First-principles data

substitutional N on an O site with added H near the amorphous HfO$_{2}$/amorphous InGaZn$_{4}$O$_{7}$ interface, at a depth of 0.5 Å in amorphous InGaZn$_{4}$O$_{7}$ from interface 1
functional: HISS
remark: one site in one model; the defect moves or rebonds away from this site; its depth differs with its charge; the passivant doesn't stay bonded at the defect; includes a wider rearrangement of the stack; not checked against measurements
binding energy (positive if bound) relative to a free H atom (Fermi level at the VBM of amorphous InGaZn4O7): 5.22 eV
binding energy (positive if bound) relative to a free H atom (Fermi level at mid-gap of amorphous InGaZn4O7): 3.52 eV

Si on Ga's site with added H near the interface of Si3N4 on the polar faces of Al0.25Ga0.75N, site in Al$_{0.25}$Ga$_{0.75}$N, distance to interface 1 = 3.2 Å, Al$_{0.25}$Ga$_{0.75}$N(0001) metal face next to Si$_{3}$N$_{4}$
functional: r2SCAN
remark: one site in one model; the passivant doesn't stay bonded at the defect; not checked against measurements
binding energy (positive if bound) relative to a free H atom (Fermi level at the VBM of Al0.25Ga0.75N): 2.90 eV
binding energy (positive if bound) relative to a free H atom (Fermi level at mid-gap of Al0.25Ga0.75N): 1.45 eV

a Se vacancy with added H near the interface of amorphous Al2O3 on monolayer WSe2, 1.6 Å into the monolayer WSe2 from interface 1
functional: r²SCAN+rVV10
remark: one site in one model; includes a wider rearrangement of the stack; the passivant doesn't stay bonded at the defect; the defect moves or rebonds away from this site; its depth differs with its charge; not checked against measurements
binding energy (positive if bound) relative to a free H atom (charge 0 before and after): 2.66 eV
binding energy (positive if bound) relative to a free H atom (Fermi level at the VBM of monolayer WSe2): 3.52 eV
binding energy (positive if bound) relative to a free H atom (Fermi level at mid-gap of monolayer WSe2): 2.82 eV

substitutional N on an O site with added H near the amorphous HfO$_{2}$/amorphous In$_{2}$O$_{3}$ interface, at a depth of 2.3 Å in amorphous In$_{2}$O$_{3}$ from interface 1
functional: HISS
remark: one site in one model; includes a wider rearrangement of the stack; the passivant doesn't stay bonded at the defect; its depth differs with its charge; not checked against measurements
binding energy (positive if bound) relative to a free H atom (charge +5 before and after): 3.64 eV
binding energy (positive if bound) relative to a free H atom (charge +1 before and after): 4.06 eV
binding energy (positive if bound) relative to a free H atom (Fermi level at the VBM of amorphous In2O3): 6.49 eV
binding energy (positive if bound) relative to a free H atom (Fermi level at mid-gap of amorphous In2O3): 5.01 eV
binding energy (positive if bound) relative to a free H atom (Fermi level at the CBM of amorphous In2O3): 4.26 eV

W on Zn's site with added H near the interface of amorphous Al2O3 on amorphous InGaZn4O7, 0.0 Å into the amorphous Al2O3 from interface 1
functional: HSE06
remark: one site in one model; includes a wider rearrangement of the stack; not checked against measurements
binding energy (positive if bound) relative to a free H atom (charge +2 before and after): 2.27 eV

C on Ga's site with added H near the interface of Al2O3 on GaN(0001), depth 1.3 Å in the GaN, Ga-polar (0001) face against Al$_{2}$O$_{3}$, interface 1
functional: HSE06
remark: one site in one model; includes a wider rearrangement of the stack; the passivant doesn't stay bonded at the defect; not checked against measurements
binding energy (positive if bound) relative to a free H atom (charge -2 before and after): 3.94 eV

V_O with added H near the a-Al$_{2}$O$_{3}$/a-SiO$_{2}$ interface, at a depth of 5.2 Å in amorphous Al$_{2}$O$_{3}$ from interface 1
functional: r2SCAN
remark: one site in one model; includes a wider rearrangement of the stack; its depth differs with its charge; not checked against measurements
binding energy (positive if bound) relative to a free H atom (Fermi level at the CBM of amorphous Al2O3): 2.52 eV

an O vacancy with added H near the interface of monoclinic HfO2(001) on amorphous SiO2, 0.7 Å into the monoclinic HfO2 from interface 1
functional: HISS
remark: one site in one model; the defect moves or rebonds away from this site; the passivant doesn't stay bonded at the defect; includes a wider rearrangement of the stack; its depth differs with its charge; not checked against measurements
binding energy (positive if bound) relative to a free H atom (Fermi level at the VBM of monoclinic HfO2): 6.05 eV
binding energy (positive if bound) relative to a free H atom (Fermi level at mid-gap of monoclinic HfO2): 2.80 eV

N on Si's site with added H near the interface of nitrided SiO2 on Si(001), 2.6 Å into the Si from interface 1
functional: r2SCAN
remark: one site in one model; includes a wider rearrangement of the stack; the passivant doesn't stay bonded at the defect; not checked against measurements
binding energy (positive if bound) relative to a free H atom (charge 0 before and after): 3.70 eV
binding energy (positive if bound) relative to a free H atom (Fermi level at the VBM of Si): 3.92 eV
binding energy (positive if bound) relative to a free H atom (Fermi level at mid-gap of Si): 3.59 eV

O vacancy with added H near the interface of orthorhombic Hf$_{0.5}$Zr$_{0.5}$O$_{2}$(100) on amorphous Al$_{2}$O$_{3}$, at a depth of 0.7 Å in amorphous Al$_{2}$O$_{3}$ from interface 1
functional: r2SCAN
remark: one site in one model; a lower structure may be missing; the passivant doesn't stay bonded at the defect; not checked against measurements
binding energy (positive if bound) relative to a free H atom (charge +2 before and after): 0.82 eV

O vacancy plus H close to the interface between Al$_{2}$O$_{3}$ and the (110) face of In$_{0.5}$Ga$_{0.5}$As, distance to interface 1: 0.3 Å, in the a-Al$_{2}$O$_{3}$ that adjoins the (110)-oriented top surface of In$_{0.5}$Ga$_{0.5}$As there
functional: r2SCAN
remark: one site in one model; includes a wider rearrangement of the stack; the passivant doesn't stay bonded at the defect; its depth differs with its charge; not checked against measurements
binding energy (positive if bound) relative to a free H atom (Fermi level at the VBM of In0.5Ga0.5As): 2.70 eV
binding energy (positive if bound) relative to a free H atom (Fermi level at mid-gap of In0.5Ga0.5As): 2.60 eV
binding energy (positive if bound) relative to a free H atom (Fermi level at the CBM of In0.5Ga0.5As): 2.51 eV

B on Si's site with added H near the interface of nitrided SiO2 on the polar faces of 4H-SiC, interface 1 of nitrided SiO$_{2}$ on Si-face 4H-SiC (0001), 3.7 Å into the 4H-SiC
functional: HSE06
remark: one site in one model; not checked against measurements
binding energy (positive if bound) relative to a free H atom (charge 0 before and after): 3.86 eV
binding energy (positive if bound) relative to a free H atom (charge -1 before and after): 1.34 eV
binding energy (positive if bound) relative to a free H atom (Fermi level at the VBM of 4H-SiC): 3.86 eV
binding energy (positive if bound) relative to a free H atom (Fermi level at mid-gap of 4H-SiC): 3.27 eV
binding energy (positive if bound) relative to a free H atom (Fermi level at the CBM of 4H-SiC): 1.71 eV

V_O with added H near the a-HfO$_{2}$/a-Al$_{2}$O$_{3}$ interface, at a depth of 0.1 Å in amorphous Al$_{2}$O$_{3}$ from interface 1
functional: r2SCAN
remark: one site in one model; not checked against measurements
binding energy (positive if bound) relative to a free H atom (charge +1 before and after): 4.08 eV
binding energy (positive if bound) relative to a free H atom (charge 0 before and after): 2.29 eV
binding energy (positive if bound) relative to a free H atom (Fermi level at the CBM of amorphous HfO2): 2.66 eV

substitutional C on an O site with added H near the amorphous Al$_{2}$O$_{3}$/amorphous InGaZnO$_{4}$ interface, at a depth of 6.9 Å in amorphous InGaZnO$_{4}$ from interface 1
functional: r2SCAN
remark: one site in one model; includes a wider rearrangement of the stack; an unsure charge correction; not checked against measurements
binding energy (positive if bound) relative to a free H atom (charge +5 before and after): 3.60 eV

H-decorated N dangling bond with two Si neighbours near the interface of Si$_{3}$N$_{4}$ on the polar surfaces of GaN, 4.6 Å into amorphous Si$_{3}$N$_{4}$ from interface 2 (N face, (000$\bar{1}$), of GaN)
functional: r2SCAN
remark: one site in one model; a lower structure may be missing; a form with H as a separate proton is probably lower; not checked against measurements
binding energy (positive if bound) relative to a free H atom (charge 0 before and after): 4.65 eV
binding energy (positive if bound) relative to a free H atom (Fermi level at the VBM of GaN): 4.65 eV

an O dangling bond (backed by one Al) with added H near the interface of amorphous Al2O3 on monolayer MoS2, 0.3 Å into the amorphous Al2O3 from interface 2
functional: HISS
remark: one site in one model; includes a wider rearrangement of the stack; a lower structure may be missing; not checked against measurements
binding energy (positive if bound) relative to a free H atom (Fermi level at mid-gap of monolayer MoS2): 4.18 eV